hybrid DFT (HSE06) gives Ag$_2$AsCuS$_4$ [C2] an average volume per atom of 21 Å3/atom.
DFT (r2SCAN) predicts that O$_3$Y$_2$ [R$\bar{3}$c] has a ρ of 5.15 g/cc, an E$_{hull}$ (compound itself excluded from the hull) of 50 meV/atom and a cohesive energy E$_c$ of 7.17 eV per atom. When O3Y2 (Ia-3) is measured, the cohesive energy is 7.257 eV per atom (heats of formation). When O3Y2 (cubic, Mn2O3 type, Ia-3) is measured, the density is 5.01 g/cm³ (X-ray cell dimensions).
r2SCAN+rVV10 gives the (201) surface of Ba3SnS [Pnma] (remark: may be polar) an E$_{surf}$ of 0.6 J/m2.
AMSET without the carriers' screening of phonons (r2SCAN's bands fitted to HSE06's, with spin-orbit coupling) predicts that In$_2$S$_2$Se [I4$_1$md] has a μ$_h$ (AMSET, 900 K) of 0.0 cm² V⁻¹ s⁻¹, a maximum p-type power factor at 900 K from AMSET of 1.1 μW/(cm K²), a thermoelectric power from AMSET for 10¹⁹ holes/cm³ at 900 K of 575 μV/K, a maximum p-type thermoelectric figure of merit at 900 K (assumed κ$_L$) of 0.09, a μ$_h$ (AMSET, 900 K, second-best axis) of 0.0 cm² V⁻¹ s⁻¹ and a hole POP scattering rate at 900 K (undoped crystal) of 846.2 per ps.
DFT (r2SCAN) gives B$_2$CZr$_2$ [P6$_3$/mmc] an incompressibility of 233 GPa.
r2SCAN with independent particles and G0W0's gap gives TaDyN<sub>2</sub>S [P3m1] a spread of the absorption onset energy E$_{onset}$ between polarisations of 0.11 eV, an independent-particle electronic dielectric constant of 8.07, a maximum theoretical power conversion efficiency (PCE) of a solar absorber layer 500 nm thick of 7.4 % and an abs. coeff. (589 nm) of 0.00 per μm.
Boltzmann equation in PET-OMat, on a structure that the potential relaxed and DFT didn't predicts that F$_{32}$V$_{15}$ [P$\bar{1}$] (temperature: 300) (remark: without scattering by electrons or spins) has a κ$_L$ along b at 300 K (BTE, MLIP) of 5.52 W m-1 K-1 and a κ$_L$,c(300 K) from MLIP + phonon BTE of 5.26 W m-1 K-1.
rev-vdW-DF2 predicts that Ge$_3$Sb$_4$ [R$\bar{3}$m] has a formation enthalpy of 0.1 eV per atom.